Computed values

With r2SCAN, we obtain for SrPdCuGa2 (space group P4/nmm) a mean Bader basin volume (Sr) of 18.3 Å³, a mean Bader basin volume (Pd) of 21.5 Å³, a mean Bader basin volume (Cu) of 18.7 Å³ and a mean Bader basin volume (Ga) of 18.6 Å³.
With r2SCAN, we obtain for beta-cadmium orthotellurate a mean Bader basin volume (Cd) of 15.1 Å³, a mean Bader basin volume (Te) of 8.6 Å³ and a mean Bader basin volume (O) of 13.6 Å³.
Calculations on Cu6AuSn (space group P-6m2) with r2SCAN yield a mean Bader basin volume (Cu) of 11.9 Å³, a mean Bader basin volume (Au) of 18.8 Å³ and a mean Bader basin volume (Sn) of 17.5 Å³.
With r2SCAN, we obtain for the Ba-Sr-Ca compound Ba3SrCa4 (space group I4/mmm) a mean Bader basin volume (Ba) of 45.8 Å³, a mean Bader basin volume (Sr) of 37.1 Å³ and a mean Bader basin volume (Ca) of 62.7 Å³.
Calculations on BaAgSe2O8 (space group P-1) with r2SCAN yield a mean Bader basin volume (Ag) of 15.5 Å³, a mean Bader basin volume (Ba) of 24.2 Å³, a mean Bader basin volume (Se) of 8.4 Å³ and a mean Bader basin volume (O) of 15.0 Å³.
Calculations on Cu6La2CaBa3O13 (space group Cm) with r²SCAN+U yield a mean Bader basin volume (Ba) of 23.4 Å³, a mean Bader basin volume (Ca) of 12.5 Å³, a mean Bader basin volume (La) of 17.1 Å³, a mean Bader basin volume (Cu) of 11.9 Å³ and a mean Bader basin volume (O) of 13.1 Å³.
With r2SCAN, we obtain for the Hf-Ti-In compound Hf2Ti3In3 (space group Immm) a mean Bader basin volume (Hf) of 19.9 Å³, a mean Bader basin volume (Ti) of 14.5 Å³ and a mean Bader basin volume (In) of 25.6 Å³.
Calculations on the La-Ru compound La2Ru (space group Pnma) with r2SCAN yield a mean Bader basin volume (La) of 25.7 Å³ and a mean Bader basin volume (Ru) of 32.4 Å³.
With r2SCAN, we obtain for the Sc-Ru-In compound Sc2RuIn (space group P4/mmm) a mean Bader basin volume (Sc) of 11.3 Å³, a mean Bader basin volume (Ru) of 25.9 Å³ and a mean Bader basin volume (In) of 28.7 Å³.
With r²SCAN+rVV10, we obtain for Ba4PtI3 (barium platinum iodide) (space group P2/c) a mean Bader basin volume (Ba) of 31.8 Å³, a mean Bader basin volume (Pt) of 49.5 Å³ and a mean Bader basin volume (I) of 54.9 Å³.
With r²SCAN+U+rVV10, we obtain for cesium titanium trichloride (space group C2/m) a mean Bader basin volume (Cs) of 36.8 Å³, a mean Bader basin volume (Ti) of 11.5 Å³ and a mean Bader basin volume (Cl) of 30.3 Å³.
Calculations on Sr3Ca2Al9 (space group R-3m) with r2SCAN yield a mean Bader basin volume (Sr) of 20.2 Å³, a mean Bader basin volume (Ca) of 15.7 Å³ and a mean Bader basin volume (Al) of 27.2 Å³.